ZrSSe (space group C2/m), 2D form, 1 layer / rev-vdW-DF2 / ionization potential: 6.05 eV
rock-salt PbTe (001) (space group Fm-3m), 16.4 Å film / DFT (LDA) / ionization potential: 4.93 eV [lab value: PbTe (Fm-3m): ionisation energy 4.9 eV (photoemission threshold)]
scandium tantalum niobium oxide (Sc<sub>2</sub>TaNbO<sub>8</sub>) (space group Immm), (001) face, 10.3 Å film / DFT-PBE / ionization potential: 6.96 eV
GeSb2Te4 (space group R3m), sheet, 1 layer / DFT (LDA) (remark: doubtful) / ionization potential: 4.76 eV
β-Si<sub>3</sub>N<sub>4</sub> (0001), 7.3 Å film / HSE06@PBE / ionization potential: 6.69 eV
scandium aluminum nitride (Sc<sub>2</sub>AlN<sub>3</sub>), (001) thin film, about 13 Å thick, with Ga for the outermost Sc / DFT-PBE / ionization potential: 4.81 eV
InBPSb (11-20) (space group P3m1), 3.9 Å film / PBE+D3 / ionization potential: 4.99 eV
GeO2 (space group Pa-3), (001) surface, 7.1 Å film / HSE06@PBE / ionization potential: 9.28 eV
TlAlPAs (space group P3m1), (11-20) surface, 4.1 Å film / optB86b-vdW / ionization potential: 5.59 eV
Ge<sub>4</sub>H, 2D form, with Cl for the outermost H / DFT-PBEsol / ionization potential: 5.82 eV
thallium yttrium sulfide (TlYS<sub>2</sub>) (space group R-3m), (11-20) face, 4.0 Å film / WC / ionization potential: 5.49 eV
alpha-SnO, 2D form, 4 layers / PBE+D3 / ionization potential: 4.21 eV [lab value: SnO (P4/nmm): ionisation energy 4.65 eV (film, p-type, measured in air, photoelectron spectroscopy in air)]